Computed values

Calculations on the product complex of the gas-phase ligand exchange Mo(N(CH3)2)4 + Al(CH3)3 → Mo(N(CH3)2)3(CH3) + Al(N(CH3)2)(CH3)2 (singlet) with PBE0-D3(BJ)//ωB97X-D3(BJ) (ωB97X-V for some structures) (remark: not checked against measurements; spin-contaminated) yield an enthalpy at 298 K relative to the separated reactants of -95.0 kJ/mol.
With r2SCAN, we obtain for a pair made of a vacancy on the P sublattice and a substitutional Zn impurity at the Ga site in GaP (charge state +2) (remark: such values missed their lab check, which had only other elements; one k-point can split like atoms by about 0.3 eV) an initial-state P 2p binding-energy shift from the perfect crystal (mean over 3 atoms 2.8 Å from the defect's centre) of 0.23 eV, an initial-state Ga 2p binding-energy shift from the perfect crystal (mean over 3 atoms 3.6 Å from the defect's centre) of 1.29 eV, an initial-state Ga 2p binding-energy shift from the perfect crystal (mean over 3 atoms 4.0 Å from the defect's centre) of 0.40 eV, an initial-state P 2p binding-energy shift from the perfect crystal (mean over 2 atoms 4.1 Å from the defect's centre) of 0.72 eV, an initial-state Ga 2p binding-energy shift from the perfect crystal (mean over 3 atoms 4.7 Å from the defect's centre) of 0.32 eV and an initial-state P 2p binding-energy shift from the perfect crystal (mean over 3 atoms 5.1 Å from the defect's centre) of 0.77 eV.
With ωB97M-V/SMD//B3LYP-D4 with 12 explicit outer waters and a learned potential's vibrations, we obtain for the aqueous conversion of [Mn(C2H4NO2)(OH)(H2O)3] (octahedral, sextet, ligand bound by 1 amine N and 1 carboxyl O) to [Mn(C2H4NO2)(OH)(H2O)2] (trigonal bipyramidal, sextet, ligand bound by 1 amine N and 1 carboxyl O) (balanced by liquid water; ligand, in any protonation state: glycinate) (remark: not checked against measurements; unsure by about 10 kJ/mol) a standard Gibbs energy change at 25 °C of 14.0 kJ/mol.
Calculations on one Kr atom on free-standing monolayer 1H-MoS2 with a hole of one ring (three Mo and three S columns) (at the equilibrium physisorption geometry) with HSE06-D3(BJ) on r²SCAN+rVV10 geometries yield a calculated gap between the filled and empty levels at Γ (in a periodic sheet of 72 atoms) of 0.59 eV.
With DD-r²SCAN, we obtain for interstitial Ag in alpha-Al2O3 (space group R-3c) (net spin 1 μB at charge 0 and 0 μB at charge -1, in a metastable form at charge 0) (remark: one charge is never the lowest (negative U); such barriers missed their lab check, and real ones can be far lower) a classical capture barrier from the configuration-coordinate curves (electron capture at charge 0) of 0.19 eV and a Marcus capture barrier (electron capture at charge 0) of 0.07 eV.
With LAK on r²SCAN geometries, we obtain for an In atom (bonded to 6 O at 2.13 to 2.32 Å) in amorphous In-Zn oxide (In:Zn = 2:1) (defect-free, quenched sample 6) (remark: such values missed their lab check, which had only other elements; a learned potential made the glass) a quadrupole coupling C_Q of ¹¹⁵In of -173 MHz.
With HSE06, we obtain for a pair made of interstitial H and a substitutional La impurity at the Zr site in O4SiZr (space group I41/amd) (charge +1, spin 1/2, about C1 symmetry, nucleus: O with 1 Si at 1.67 Å and 2 Zr at 2.24 to 2.29 Å, 2.4 Å from the atom with the most spin) (remark: this charge is never the stable one) an isotropic ¹⁷O hyperfine coupling a of -47.5 MHz, an axial ¹⁷O hyperfine coupling b (A∥ = a + 2b) of -61.6 MHz, a quadrupole coupling eQVzz/h of ¹⁷O of -5.04 MHz, a field-gradient asymmetry η of 0.87, a net spin on the atom (in its Voronoi cell) of 0.377 electrons and a net s spin on the atom (in its PAW sphere) of 0.009 electrons.
With DD-PBE0 on HSE06 geometries, we obtain for Sr on Hf's site next to W on Hf's site in monoclinic HfO2 (space group P21/c) (charge -2, spin 1, about C1 symmetry, nucleus: Hf with 7 O at 2.04 to 2.24 Å, 3.39 Å from the atom with the most spin) a net spin on the atom (in its Voronoi cell) of 0.006 electrons.
Calculations on Hf on B's site in free-standing monolayer h-BN with dielectric-dependent range-separated hybrid r²SCAN (remark: the conduction band edge is a weakly bound state; such values missed their lab check) yield a transition level below conduction band (+1/0) of 4.66 eV.
Calculations on NiGe (space group Pnma) (MnP-type structure, axes b < a < c, in shear on (010) along [001], other stresses relaxed) with r2SCAN (remark: not checked against measurements) yield an engineering shear strain at the peak stress of 8.8 %.
Calculations on Lu-doped monoclinic HfO2 (P21/c) with Lu on 6.25% of cation sites and charge-compensating vacancies on 1.56% of O sites (on a (111) polar-phase template at -2% epitaxial strain, in its own energetically favored orientation, one Hf30Lu2O63 quasirandom configuration) with r²SCAN+rVV10 (remark: not checked against measurements; the monoclinic phase is strongly distorted) yield a shortest edge of the pseudocubic cell of 5.040 Å, a middle edge of the pseudocubic cell of 5.142 Å and a longest edge of the pseudocubic cell of 5.330 Å.
Calculations on a pair made of a substitutional Ge impurity at the Y site and a substitutional Ca impurity at the Y site in bixbyite O3Y2 (charge +1, spin 1/2, on the Y site with 6 O at a mean 2.28 Å and the Y site with 6 O at a mean 2.28 Å, about C1 symmetry, nucleus: Y with 6 O at 2.20 to 2.46 Å, 2.23 Å from the atom with the most spin) with HSE06 (remark: the isotropic part lacks core polarization) yield an isotropic ⁸⁹Y hyperfine coupling a of 8.54 MHz and an axial ⁸⁹Y hyperfine coupling b (A∥ = a + 2b) of 0.15 MHz.
Calculations on vacancy-assisted Fe migration in B2Zr (space group P6/mmm) (on the Zr sublattice, in a pair with one Zr vacancy) with r2SCAN yield a Bader charge of Fe (in the lowest state) of 0.88 e, a magnetic moment of Fe (in the lowest state) of 3.17 μB, a relaxation volume (in the lowest state) of -8.4 Å³, a shortest Fe-B distance (in the lowest state) of 2.49 Å and a shortest Fe-Zr distance (in the lowest state) of 3.13 Å.
Calculations on an O atom (bonded to 3 In; 3.13 Å from the defect) at interstitial H (charge -1; as H on metal; nearest metals Zn at 1.7 Å, In at 1.9 Å, In at 3.1 Å, Zn at 3.2 Å and In at 3.2 Å) in a-InGaZnO (In:Ga:Zn = 4:1:1) with r2SCAN (remark: such values missed their lab check; a learned potential made the glass; usually not the lowest form at this charge) yield a quadrupole coupling C_Q of ¹⁷O of 5.52 MHz and a field-gradient asymmetry η of 0.15.
Calculations on Si–N bond cleavage in SiF3-N(CH3)2 (a cluster model of SiCN) by F⁻ in aqueous solution (extra explicit waters: 3, etchant: 1 M, mechanism: associative) with DLPNO-CCSD(T)/CBS//B3LYP-D4 plus ωB97M-V/SMD solvation (remark: this method missed its lab check; in ωB97M-V/SMD it lies below a neighboring minimum, so is no barrier from that side) yield a Gibbs energy of the first transition state relative to the separated reactants (Si-F forms, 25 °C) of 40.5 kJ/mol, a Gibbs energy of the second transition state relative to the separated reactants (Si-O forms, 25 °C) of 12.7 kJ/mol and a Gibbs energy of the third transition state relative to the separated reactants (3 H transfers, 25 °C) of 20.7 kJ/mol.
Calculations on the reaction O-H* + WF6 → O-WF5* + HF (first ligand exchange) on α-quartz SiO2(10-10) terminated by vicinal silanols at 7.6 per nm² (1.31 nm² surface cell) with transition-state theory on rev-vdW-DF2//r²SCAN+rVV10 (remark: r2SCAN+rVV10 missed its lab check on barriers) yield a log10 of the rate constant of crossing the barrier in s⁻¹ (from the adsorbed state, 300 °C) of 5.7 and a log10 of the rate constant of crossing the barrier in s⁻¹ (from the adsorbed state, 400 °C) of 6.4.
With r2SCAN, we obtain for an O atom (bonded to 4 Ga; 3.60 Å from the defect) at interstitial H (charge -1; as a hydroxyl; nearest metals Ga at 2.4 Å, Ga at 2.5 Å, Ga at 2.7 Å, Ga at 3.3 Å and Ga at 3.3 Å) in amorphous-phase Ga2O3 (remark: such values missed their lab check; a learned potential made the glass; metals trap two of the electrons; includes a lasting rearrangement of the glass) a quadrupole coupling C_Q of ¹⁷O of 3.31 MHz and a field-gradient asymmetry η of 0.47.
With r2SCAN, we obtain for an O atom (bonded to 2 In and 1 Ga; 2.59 Å from the defect) at an O vacancy holding one H (charge +1; as H on metal; the missing O was bonded to 1 In, 2 Ga and 1 Zn; nearest metals Ga at 1.9 Å, In at 2.4 Å, Zn at 2.5 Å, Ga at 2.6 Å and Ga at 3.5 Å) in amorphous In-Ga-Zn oxide (In:Ga:Zn = 3:2:1) (remark: not checked against measurements; a learned potential made the glass; without the cell's charged background, about 0.2 eV higher per unit of positive charge; with the core hole its sign may differ) an initial-state O 1s binding-energy shift (relative to its element's mean in the defect-free film) of 0.39 eV and an initial-state O 1s binding-energy shift (relative to the same atom without the defect) of 0.50 eV.
With LC-ωPBE-D3(BJ)/SMD//B3LYP-D4, we obtain for the aqueous-phase reaction of H2O with Ge(GeH3)(OH)F-GeH3 (Ge cluster model) that breaks the Ge-Ge bond (pure water, 3 explicit water molecules added, via the associative pathway) (remark: this method missed its lab check; in ωB97M-V/SMD it lies below a neighboring minimum, so is no barrier from that side) a Gibbs energy of the first transition state relative to the separated reactants (Ge-O forms and 2 H transfers, 25 °C) of 64.1 kJ/mol and a Gibbs energy of the third transition state relative to the separated reactants (H transfer, 25 °C) of 136.5 kJ/mol.
With r2SCAN, we obtain for the 13 O atoms (those within 4 Å of the defect) at interstitial H (charge -1; as H on metal; nearest metals Ga at 1.6 Å, Ga at 1.8 Å, Ga at 2.9 Å, Ga at 3.1 Å and In at 3.2 Å) in amorphous In-Ga-O with In:Ga = 1:2 (remark: not checked against measurements; a learned potential made the glass; usually not the lowest form at this charge; includes a lasting rearrangement of the glass; without the cell's charged background, about 0.2 eV higher per unit of positive charge) a mean initial-state O 1s binding-energy shift (relative to the same atoms without the defect) of -0.23 eV.
With DD-PBE0 on HSE06 geometries, we obtain for Ca on Ga's site next to S on N's site in wurtzite GaN (space group P63mc) (charge +1, spin 1/2, about Cs symmetry, nucleus: Ga with 4 N at 1.93 to 1.95 Å, 3.34 Å from the atom with the most spin) a quadrupole coupling eQVzz/h of ⁶⁹Ga of -4.00 MHz and a net spin on the atom (in its Voronoi cell) of -0.002 electrons.
With optB88-vdW//rev-vdW-DF2, we obtain for the reaction MoCp2Cl2* → Mo(cyclo[CCHCHCHCH])CpCl2* + H* on Mo(110) precovered with 9.1 CO per nm² (1.75 nm² cell) (remark: the same calculation in rev-vdW-DF2 missed its lab check on clean surfaces' barriers; an adsorbed state may be short-lived) an activation barrier from the adsorbed reactant of 1.30 eV.
With r2SCAN, we obtain for an O atom (bonded to 1 In, 1 Ga and 1 Zn; 2.79 Å from the defect) at an O vacancy (charge +2; the missing O was bonded to 4 In; nearest metals In at 2.3 Å, In at 2.4 Å, In at 2.5 Å, In at 2.6 Å and Ga at 3.5 Å) in a-InGaZnO (In:Ga:Zn = 3:1:2) (remark: not checked against measurements; a learned potential made the glass; without the cell's charged background, about 0.2 eV higher per unit of positive charge; with the core hole its sign may differ) an initial-state O 1s binding-energy shift (relative to its element's mean in the defect-free film) of 0.26 eV and an initial-state O 1s binding-energy shift (relative to the same atom without the defect) of 0.54 eV.
With HSE06, we obtain for C replacing O, plus added H, near the interface of an amorphous Al2O3 layer on amorphous InGaZnO4 (6.9 angstroms inside the InGaZnO4 (amorphous) from interface 1) (remark: one site in one model; includes a wider rearrangement of the stack; an unsure charge correction; not checked against measurements) a binding energy (positive if bound) relative to a free H atom (charge +5 before and after) of 3.52 eV.